Relaxed structures from a DFT study of the reaction H2O* → OH* + H* on Mo(110) precovered with 2.3 acac per nm²

They can include metastable forms and reference structures, such as a clean host or a free molecule. Learned potentials proposed many of the starting structures, and made any amorphous part.

A slab (C20H28Mo100O8), relaxed in rev-vdW-DF2 with the first 50 atoms held:
156
Lattice="13.6343 0 0 -4.5448 12.8545 0 0 0 25" pbc="T T F"
Mo 0 0 6
Mo 2.727 0 6
Mo 5.454 0 6
Mo 8.181 0 6
Mo 10.907 0 6
Mo -0.909 2.571 6
Mo 1.818 2.571 6
Mo 4.545 2.571 6
Mo 7.272 2.571 6
Mo 9.998 2.571 6
Mo -1.818 5.142 6
Mo 0.909 5.142 6
Mo 3.636 5.142 6
Mo 6.363 5.142 6
Mo 9.089 5.142 6
Mo -2.727 7.713 6
Mo 0 7.713 6
Mo 2.727 7.713 6
Mo 5.454 7.713 6
Mo 8.181 7.713 6
Mo -3.636 10.284 6
Mo -0.909 10.284 6
Mo 1.818 10.284 6
Mo 4.545 10.284 6
Mo 7.272 10.284 6
Mo 0.909 1.286 8.226
Mo 3.636 1.286 8.226
Mo 6.363 1.286 8.226
Mo 9.089 1.286 8.226
Mo 11.816 1.286 8.226
Mo 0 3.856 8.226
Mo 2.727 3.856 8.226
Mo 5.454 3.856 8.226
Mo 8.181 3.856 8.226
Mo 10.907 3.856 8.226
Mo -0.909 6.427 8.226
Mo 1.818 6.427 8.226
Mo 4.545 6.427 8.226
Mo 7.272 6.427 8.226
Mo 9.999 6.427 8.226
Mo -1.818 8.998 8.226
Mo 0.909 8.998 8.226
Mo 3.636 8.998 8.226
Mo 6.363 8.998 8.226
Mo 9.089 8.998 8.226
Mo -2.727 11.569 8.226
Mo 0 11.569 8.226
Mo 2.727 11.569 8.226
Mo 5.454 11.569 8.226
Mo 8.181 11.569 8.226
Mo -0.906 2.594 10.44
Mo 0.878 5.146 10.435
Mo 3.612 5.12 10.429
Mo 11.806 5.147 10.442
Mo 8.151 7.683 10.424
Mo -0.917 10.308 10.409
Mo 4.55 10.279 10.416
Mo 7.276 10.298 10.443
Mo 3.624 12.822 10.431
Mo -1.836 12.851 10.428
Mo 5.455 0.028 10.487
Mo 10.906 0.009 10.47
Mo 13.627 0.014 10.461
Mo 1.822 2.563 10.451
Mo 4.57 2.566 10.492
Mo 7.286 2.581 10.475
Mo 9.995 2.576 10.481
Mo 6.337 5.129 10.47
Mo 9.056 5.142 10.461
Mo -2.721 7.722 10.488
Mo 0 7.705 10.469
Mo 2.744 7.696 10.469
Mo 5.452 7.709 10.476
Mo -3.617 10.283 10.475
Mo 1.811 10.277 10.463
Mo 2.662 3.893 12.535
Mo 0.898 9.042 12.543
Mo 0.931 1.303 12.597
Mo 9.084 1.307 12.641
Mo -0.035 3.903 12.576
Mo 10.958 3.859 12.606
Mo 1.847 6.457 12.647
Mo 10.049 6.535 12.624
Mo 6.368 9.012 12.602
Mo 9.056 9.013 12.61
Mo 3.711 9.091 12.645
Mo 0.013 11.616 12.614
Mo 2.777 11.607 12.623
Mo 5.455 11.602 12.629
Mo 8.192 11.57 12.584
Mo 6.411 1.248 12.668
Mo 3.51 1.254 12.708
Mo 11.887 1.367 12.693
Mo 5.408 3.797 12.656
Mo 8.233 3.974 12.687
Mo 4.522 6.35 12.708
Mo 7.273 6.435 12.654
Mo -0.895 6.462 12.692
Mo -1.66 9.088 12.675
Mo -2.803 11.569 12.657
O 2.196 8.126 14.036
O 5.243 2.21 14.144
O 6.899 12.482 14.072
O 9.558 3.846 14.327
O -1.272 7.7 14.337
O 6.811 7.698 14.319
O -2.551 10.14 14.29
O 2.115 12.67 14.33
C 10.157 0.115 14.532
C 10.274 1.587 14.476
C 3.081 7.09 14.541
C 4.435 7.681 14.47
C 9.16 2.53 14.626
C 5.68 6.924 14.638
C 11.121 7.084 14.61
C 9.93 7.977 14.601
C 9.9 9.454 14.629
H 4.488 8.786 14.727
C 0.889 12.048 14.658
C 4.27 0.067 14.768
C 4.181 1.517 14.758
H 11.292 1.996 14.759
H 9.095 7.561 15.177
H -1.107 12.465 15.316
H 3.193 3.292 15.455
H 1.843 10.283 15.465
H 8.966 11.192 15.512
H -1.602 5.415 15.632
H 1.481 6.126 15.633
H 5.258 11.139 15.617
H 7.392 3.202 15.652
H 6.92 5.525 15.688
C 9.121 10.125 15.736
C 1.039 10.987 15.726
C 3.465 2.288 15.825
C 8.197 2.465 15.786
C 5.945 6.019 15.818
C 11.216 6.137 15.786
C 2.515 6.467 15.798
H 0.105 10.413 15.834
C 5.131 12.224 15.755
H 7.727 1.476 15.861
H 5.182 5.236 15.912
H 10.283 5.57 15.909
H 8.14 9.648 15.866
H 4.064 12.414 15.923
H 2.538 1.773 16.112
H 3.113 5.599 16.101
H 2.517 7.203 16.622
H 5.705 12.535 16.648
H 4.102 2.402 16.723
H 8.725 2.688 16.733
H -2.216 6.71 16.709
H 9.68 10.049 16.688
H 1.281 11.453 16.701
H 5.972 6.604 16.757
